First-principles data

Within HSE06 hybrid DFT, the complex formed by magnesium substituting for silicon and vanadium substituting for silicon in 4H-SiC (4H polytype, charge 0, spin 1/2, on the hexagonal site of Si and the quasi-cubic site of Si, about C1 symmetry, nucleus: C with 3 Si at 1.82 to 1.83 Å and 1 Mg at 2.08 Å, 3.43 Å from the atom with the most spin) is found to have a principal ¹³C hyperfine value (smallest in size) of 0.83 MHz, a principal ¹³C hyperfine value (middle in size) of 0.91 MHz, a principal ¹³C hyperfine value (largest in size) of 47.2 MHz and a core-polarization part of the isotropic ¹³C hyperfine coupling of -17.7 MHz.